Task: estimate the DFT (LDA) result for UMoB<sub>4</sub> [Cmmm] (remark: doubtful).
Answer: magnetic moment 0.0 μB/atom

Task: estimate the DFT-HSE06 result for MnVSb<sub>2</sub>O<sub>8</sub> [Cmmm].
Answer: magnetic moment 0.5 μB/atom